compound	space group	system	functional	remark	result
hydroxylated (0001) surface of α-Al2O3 with a bridging OH density of 15.3 nm⁻²	-	reaction O-SiMe3* + Al2Me6 → O-Al2Me5* + SiMe4 (inhibitor's displacement; following O-H* + SiMe3(NMe2) → O-SiMe3* + HNMe2; the grafted Si is bonded to one O of the surface), 1.37 nm² cell	ωB97M-V//r2SCAN+rVV10	not checked against measurements	E_ads before reaction (negative = bound) -0.82 eV; E(separated products, best site found) − E(separated reactants) -1.06 eV
TiBr3/TiSi(210) (Si termination, lattice parameters b < c < a)	-	-	RPBE//rev-vdW-DF2	the same calculation in rev-vdW-DF2 missed its lab check	surface binding energy of the adsorbate, E_b (negative if bound) -1.87 eV; ΔE_f (vs. Ti(s), HBr(g), H2(g)) -4.77 eV
monoclinic HfO2(-111) with hydroxyl coverages of 2.3 OH/nm² (terminal) and 2.3 OH/nm² (bridging)	-	reaction O-H* + HfBr4 → O-HfBr3* + HBr (first ligand exchange), 1.31 nm² cell	HSE06-D3(BJ)//r2SCAN+rVV10	not checked against measurements; other bonds change too	net reaction energy including product desorption, from separated reactants to separated products -2.18 eV; energy change from separated reactants to products still adsorbed on the surface -2.91 eV; product desorption energy 0.73 eV
the reaction IrF6* + Al* → IrF5* + AlF* on Ir(111)	-	-	harmonic transition-state theory on rev-vdW-DF2	this method missed its lab check on barriers; the barrier may be too low, as DFT didn't follow the whole path	log10 k_fwd (s⁻¹ per site, unit coverages) at 200 °C 11.9; log10 k_fwd (s⁻¹ per site, unit coverages) at 300 °C 12.0; log10 k_fwd (s⁻¹ per site, unit coverages) at 400 °C 12.1; log10 of the site-normalized backward rate constant in s⁻¹ at unit coverages, 300 °C -15.5
4H-silicon carbide	-	Mg substituting for Si, 4H polytype, charge +1, spin 3/2, on the quasi-cubic site of Si, about C3v symmetry, nucleus: C with 4 Si at 1.90 to 1.92 Å, 3.15 Å from the atom with the most spin	r2SCAN on HSE06 geometries	in a test radical the isotropic part was over 25% off the all-electron value	¹³C isotropic hyperfine parameter a_iso 3.78 MHz; anisotropic ¹³C HFC A_aniso (A∥ = A_iso + 2A_aniso) -1.05 MHz
anatase titanium dioxide	I41/amd, #141	Y substituting for Ti, charge +1, spin 1, about D2d symmetry, nucleus: O with 3 Ti at 1.92 to 1.99 Å, 2.68 Å from the atom with the most spin, mean of 8 alike	r2SCAN on HSE06 geometries	a lower, rearranged state exists	atomic spin population (Voronoi partitioning) 0.046 electrons
Si_Al substitutional defect at the Al3Sc(111)/Ru(0001) coincidence-lattice interface	-	substituting for Al 1.1 Å from the interface plane, one solute atom per 0.87 nm², matched at 3:13 surface cells, rotated by 16.1°, Ru strained by 2.7% and 2.7%	r²SCAN	not checked against measurements; an idealized interface, with no sites tried inside the Ru	solute segregation energy, referenced to a substitutional site in bulk Al3Sc (negative values favour segregation) -0.13 eV
the gas-phase ligand exchange MoI4 + Al(CH3)3 → Mo(CH3)I3 + Al(CH3)2I	-	-	ωB97X-D3(BJ)	-	distance between the newly bonded Mo and C atoms in the first product 2.05 Å; BO_Mayer(Mo–C) of the new bond in product 1 1.16; charge on Mo in the first product from Hirshfeld population analysis 0.43 e; length of the newly formed Al–I bond in the second product 2.47 Å; MBO(Al–I) for the new bond in the second product 1.13; q(Al) (Hirshfeld, second product) 0.53 e
clean Si(001)-2x1	-	reaction SiH2Cl2(g) → SiHCl2* + H* (dissociative adsorption) at neighbouring atoms of two dimers in one row (bare Ge and bare Ge), 2.36 nm² cell	HSE06-D3(BJ)//r2SCAN+rVV10	not checked against measurements	E_ads before reaction (negative = bound) -0.60 eV
Sr + Hg system (two neutral atoms in free space)	-	lowest electronic state found	scalar-relativistic r2SCAN	-	E(next) − E(lowest) for the electron configurations found at R = 0.35 Å 0.42 eV; E(next) − E(lowest) for the electron configurations found at R = 0.45 Å 0.75 eV; E(next) − E(lowest) for the electron configurations found at R = 0.5 Å 0.16 eV; E(next) − E(lowest) for the electron configurations found at R = 0.6 Å 0.47 eV; E(next) − E(lowest) for the electron configurations found at R = 0.7 Å 0.52 eV; E(next) − E(lowest) for the electron configurations found at R = 1.4 Å 0.88 eV
HCl on an isolated monolayer of WSe2	-	coverage 0.66 per nm², intact	RPA+rSE@PBEsol//r2SCAN+rVV10	not checked against measurements	adsorption energy, negative when adsorption is favourable -0.14 eV
wurtzite AlN co-doped with Ca (16.7% of cation sites) and Si (16.7% of cation sites)	-	(0001) film at +2% biaxial strain, one quasi-random Al32Ca8Si8N48 cell	r2SCAN+rVV10	-	ρ 3.155 g/cm³; effective frequency of polar phonons polarized perpendicular to c 555 1/cm; effective polar phonon frequency (∥ c) 528 1/cm
densified amorphous SiO2	-	one triplet O2 molecule, at one cell's bottleneck, in a ring of 10 Si and 10 O atoms, centred 1.98 Å from the nearest atom of the undisturbed glass, closest contact O to O 2.37 Å	rev-vdW-DF2 on r2SCAN+rVV10 geometries	not checked against measurements; the glass is a bond-switching model; the search can miss sites where the gas takes an electron or reacts	permeation energy barrier ΔE_perm (top of the easiest pathway through the glass, with the free gas as zero) 1.80 eV; diffusion activation energy E_D (maximum along the most favourable pathway through the glass, measured from the most stable site) 1.83 eV
Si(100)-(2×1) with H-Si-Si-H surface dimers (one H per dimer atom)	-	reaction Si-H* + SiH2I2 → Si-SiH2I* + HI, 1.18 nm² cell	ωB97M-V//r2SCAN+rVV10	r2SCAN+rVV10 missed its lab check on barriers; other bonds change too; the saddle may be that of another motion	E_a from the adsorbed state 1.69 eV; TS energy relative to separated reactants 1.18 eV; largest step barrier relative to a minimum on the path 1.84 eV
the aqueous cleavage of the Ge-F bond of [GeF4-F]⁻ by water (helped by HF)	-	3 further explicit waters, etchant at 1 mol/L, associative path	r2SCAN-D4/SMD//B3LYP-D4	this method missed its lab check	reactant-complex free energy at 25 °C, referenced to the free reactants 19.8 kJ mol⁻¹; relative Gibbs energy of TS1 (Ge-O formation, 25 °C, separated reactants taken as zero) 27.5 kJ mol⁻¹; Gibbs energy of the addition intermediate at 25 °C measured from the isolated reactants -25.9 kJ mol⁻¹; ΔG‡ of TS2 (Ge–F scission with 4 H transfers, 25 °C) measured from the separated reactants 31.5 kJ mol⁻¹; ΔG(separated reactants → product complex) at 25 °C 21.5 kJ mol⁻¹
reaction RuCp2(g) + 25/3 O3(g) → Ru(s) + 10 CO2(g) + 5 H2O(g)	-	-	r2SCAN+rVV10//rev-vdW-DF2	this method missed its lab check, putting depositions too far uphill	electronic reaction energy ΔE_r -67.26 eV; ΔG_rxn (200 °C, each gas at 1 bar) -70.64 eV; ΔG_rxn (300 °C, each gas at 1 bar) -71.44 eV; ΔG_rxn (400 °C, each gas at 1 bar) -72.22 eV
gadolinium-doped TiO2 anatase (2 Gd in place of titanium and 1 vacant oxygen site in 8 formula units)	-	lowest arrangement found, stress-free, space group P1, the ideal anatase cell's axes a ≤ b	r2SCAN+rVV10	not checked against measurements; the anatase cell is probably only metastable; the anatase cell is partly reconstructed; an anion lies between two sites, so this means little; includes local shifts around the defects	average polar shift of Ti in the a direction 0.083 Å; mean Ti polar displacement ⟨u_b⟩ 0.072 Å; average polar displacement of Ti along c 0.091 Å; ionic polarization calculated from formal charges 26.2 μC cm⁻²
gas-phase dissociative ionization e⁻ + Ir(Me-amd) → Ir⁺ + Me-amd + 2 e⁻	-	Me-amd: N,N'-dimethylacetamidinato	r2SCAN-D4//ωB97X-D3(BJ)	not checked against measurements; includes a large, rough spin-orbit shift; a ground state's spin is unsure	thermodynamic threshold energy at 0 K 11.86 eV
oxidative addition Ir(acac)(CO)2 (g) + SiH2Cl2 (g) → IrH(SiHCl2)(acac)(CO)2 (g)	-	acac: acetylacetonate	r2SCAN-D4//ωB97X-D3(BJ)	the same calculation in ωB97M-V missed its lab check on transition metals' reaction enthalpies	ΔH of reaction at 298 K -50.3 kJ mol⁻¹
amorphous indium gallium zinc oxide with an atomic ratio of In:Ga:Zn = 5:1:3	-	O atom (bonded to 1 In and 3 Zn; 3.40 Å from the defect) at interstitial H (charge -1; as H on metal; nearest metals In at 1.8 Å, In at 2.1 Å, Zn at 2.3 Å, In at 3.2 Å and In at 3.3 Å)	HSE06 on r2SCAN geometries	such values missed their lab check; a learned potential made the glass; usually not the lowest form at this charge; includes a lasting rearrangement of the glass	¹⁷O quadrupole coupling constant (C_Q) -2.43 MHz
porous organosilicate glass (SiCOH) with two methyl groups to three Si (modelled as Si27C18O45H54)	-	one triplet O2 molecule	rev-vdW-DF2 on r2SCAN+rVV10 geometries	not checked against measurements; the glass is a bond-switching model; the search can miss sites where the gas takes an electron or reacts; in some cells the top is approximate, as no saddle converged, or a lower path may be missing	overall permeation barrier along the optimal minimum-energy path (MEP) through the glass, referenced to the isolated gas species (5-cell median) -0.12 eV; activation energy for diffusion, from the most stable site to the top of the easiest path through the glass (median of 5 cells) 0.07 eV
Rh(C2H5)(CO)2(a) → Rh(C2H4)(CO)2(a) + H(a) on the Rh(111) facet	-	-	harmonic transition-state theory on optB88-vdW//rev-vdW-DF2	the same calculation in rev-vdW-DF2 missed its lab check on barriers; further bonds break past the saddle	log10(k_1/s⁻¹), forward step, T = 200 °C 10.5; log10(k_1/s⁻¹), forward step, T = 300 °C 11.1; log10(k_1/s⁻¹), forward step, T = 400 °C 11.5; log10 of the site-normalized backward rate constant in s⁻¹ at unit coverages, 300 °C 6.9
substitutional hydrogen on an oxygen site, H_O, in amorphous indium gallium zinc oxide (In:Ga:Zn = 4:1:1)	-	charge +1, with H bonded to Ga at 1.69 Å, In at 2.08 Å, and 2.53 Å from the nearest O	r²SCAN	a learned potential made the glass; this method's wavenumbers just missed their lab check	highest H vibrational frequency in the harmonic approximation 1419 1/cm; net atomic charge of H from Bader analysis -0.48 e
Rh2Si (101) surface	Pnma, #62	outer planes as cut: Rh/Rh/Si/Rh at depths of 0.0/0.8/1.2/1.4 Å, axes: 5.5 × 3.9 × 7.4 Å	optB88-vdW//rev-vdW-DF2	not checked against measurements	surface energy (at mid-range chemical potentials) 2.44 J/m^2